First-principles data

crystal & space group & case & method & remark & result \\
\hline
Y₂IrNi & Amm2, No. 38 & (010) facet, d_slab = 3.9 Å & r²SCAN & - & average distance from each atom to its closest neighbor 2.590 Å; slab thickness between the outermost nuclei 2.489 Å; minimum nearest-neighbour distance 2.468 Å \\
V3Si2 & P4/mbm & (100) surface, 9.5 Å film & GGA-PBEsol & - & DOS near EF (about ±0.2 eV) 0.839 states/eV per atom \\
Pd₇Ag & Fm3̄m, No. 225 & Ag_Pd⁰ (next to 12 Pd), Ag-rich limit, 32-atom supercell & PET-OMat-S (machine-learned potential) & - & E_f -0.15 eV \\
TiPtGe₂ & Pmc2₁, No. 26 & - & PET-OMat-S (machine-learned potential) & - & V/N 17.1 A^3/atom \\
NbSn2S6 & C2/m & sheet, 1 layer & HSE06+D3(BJ) & - & DOS near EF (about ±0.2 eV) 0.161 states/eV per atom \\
RhCoZnAl & F-43m & (110) surface, 4.1 Å film & HSE12s & - & E_vac − EF 4.38 eV \\
W₄Ge₃Si₅ & Amm2, No. 38 & Bi_Si (next to 3 Ge, 2 Si and 5 W), 1/15 substitution & rSCAN & - & DOS near EF (about ±0.4 eV) 0.165 states/eV per atom \\
Fe₄Pd₄Ni₅ & - & (100) thin film, about 9 Å thick, orientation given in the ordered crystal's axes, with cobalt in place of the outermost iron & HISS & - & max. atomic spin moment ms 3.513 μ_B \\
FeCoPt4Ni2 & I4/mmm & (100) surface, 5.7 Å film & HSE12s & - & theoretical bandgap 0.00 eV \\
CsCl-type cobalt monosilicide & Pm3̄m, No. 221 & - & r2SCAN+SOC & - & DOS near EF (about ±0.4 eV) 0.509 states/eV per atom; max. atomic spin moment ms 0.934 μ_B; maximum absolute site-resolved orbital moment m_orb 0.017 μ_B \\
IrCo & I4₁/amd, No. 141 & (001) facet, d_slab = 7.4 Å & HSE & doubtful: it includes the strain energy of another functional's geometry & surface energy per unit area 2.40 J/m² \\
Co₆Pd & I4/mmm, No. 139 & (100) facet, d_slab = 6.3 Å & r2SCAN+rVV10 & - & net magnetization 1.70 μ_B/atom \\
L12 AuCu3 & Pm-3m & - & vdW-DF3-opt2 & - & DOS near EF (about ±0.4 eV) 0.292 states/eV per atom \\
CdCN₂ (cadmium carbodiimide) & R3̄m, No. 166 & Mn_Cd, 1/13 substitution & HSE06+SOC & - & theoretical widest DOS gap near the Fermi level EF 3.380 eV; theoretical energy gap between occupied and unoccupied states 3.380 eV; total spin moment ms of the cell 4.998 μ_B; max. atomic spin moment ms 4.545 μ_B; maximum absolute site-resolved orbital moment m_orb 0.000 μ_B \\
ScHfCo₂ & P4/mmm, No. 123 & Hf_Co⁰, cell size N_atoms = 32 & r2SCAN+rVV10 & - & DOS near EF (about ±0.4 eV) 0.454 states/eV per atom; spin polarization near the Fermi level 49.52 %; total spin moment ms of the cell 10.18 μ_B; max. atomic spin moment ms 1.233 μ_B \\
MgHgSe₂ & Pmn2₁, No. 31 & - & WC & - & heat of formation -0.77 eV/atom \\
MgHgTe2 & I-42d & As substituting for Te, 1 in 20 & HSE & - & substitution energy E_sub 1.85 eV \\
In4Ga4P7As & Cm & - & GGA-PBEsol & - & bulk elastic modulus 72 GPa \\
In₃Se₄ & P4̄3m, No. 215 & - & optPBE-vdW & - & DOS near EF (about ±0.4 eV) 0.348 states/eV per atom \\
BaCuSn & P6₃/mmc, No. 194 & Snᵢ⁰, cell size N_atoms = 24 & optPBE-vdW & doubtful: a label or description may not fit the structure that was computed & DOS near EF (about ±0.4 eV) 0.571 states/eV per atom \\
Pd₈Al₂Sb & C2/m, No. 12 & (110) facet, d_slab = 11.6 Å & HSE & - & E_vac − EF 4.47 eV \\
Ti₂CoZn & P4/mmm, No. 123 & (110) facet, d_slab = 8.5 Å & r2SCAN+rVV10 & - & surface energy per unit area 1.87 J/m² \\
Ni (nickel) & R3̄m, No. 166 & V_Ni⁰ (site 1 of 2), 27-atom supercell, referenced to the pure elements & r²SCAN & - & E_f 1.40 eV \\
Au3Cu13 & Amm2 & Pt substituting for Au (next to 2 Au and 10 Cu), 1 in 6 & PET-OMat-S (machine-learned potential) & - & substitution energy E_sub -0.41 eV \\